Computed values

polar orthorhombic HfO2 (space group 29) with cation-site Al at 12.5% and compensating O vacancies on 3.12% of the O sublattice ((111) film with ε_xx = ε_yy = 0% in the film plane, one Hf28Al4O62 SQS supercell, homogeneous reversal via space group Pbcm, O atoms traversing the cation planes) was studied in r2SCAN+rVV10 (remark: a more distorted form of the stress-free polar phase is lower), where its average anion displacement relative to the cations equals 0.872 Å and its path-averaged dynamical charge of the anion equals -2.03 e.
Within r2SCAN+rVV10, polar orthorhombic (Pca21) ZrO2 with La on 3.12% of the cation sites, Sc on 3.12% of the cation sites and compensating vacancies on 1.56% of the O sites (stress-free, one quasi-random Zr30LaScO63 cell, uniform polarization reversal through the tetragonal structure) is found to have an average anion displacement relative to the cations of 0.529 Å and a path-averaged dynamical charge of the anion of -1.97 e.
Within r2SCAN+rVV10, the polar Pca2₁ phase of ZrO2 with 3.12 cat.% Ba and 3.12 cat.% W (fully relaxed, one Zr30BaWO64 SQS, uniform shift-across (SA) switching path through Pbcm, O passing through the cation planes) is found to have an average anion displacement relative to the cations of 0.706 Å and a path-averaged dynamical charge of the anion of -2.03 e.
GaN (wurtzite), Zn content 16.7% and Ge content 16.7% of cation sites (stress-free, single Ga32Zn8Ge8N48 special quasirandom structure, collective polarization reversal through the hexagonal-BN-like intermediate) was studied in r2SCAN+rVV10, where its average anion displacement relative to the cations equals 1.283 Å and its path-averaged dynamical charge of the anion equals -2.97 e.